Calculated properties

At the r²SCAN level, Be3ZnPo4 (R3m) shows a magnetic moment of 0.0 μB/atom.
At the r²SCAN level, TlSbO3 (R-3) shows a magnetic moment of 0.0 μB/atom.
At the HSE06+D3 level, NH4GaH3Br (P63mc) shows a magnetic moment of 0.0 μB/atom.
At the r²SCAN level, Mg2TlPb (Fm-3m) shows a magnetic moment of 0.0 μB/atom.
At the r²SCAN+rVV10 level, disilver monofluoride (I4/mmm) shows a magnetic moment of 0.0 μB/atom.
At the r²SCAN+rVV10 level, Rb2KGe3Cl9 (P3c1) shows a magnetic moment of 0.0 μB/atom.
At the r²SCAN+rVV10 level, Zn3As2O3Cl6 (I-43m) shows a magnetic moment of 0.0 μB/atom.
According to r²SCAN+rVV10, ordered Na0.5Li0.5ZnP (P63mc) has a magnetic moment of 0.0 μB/atom.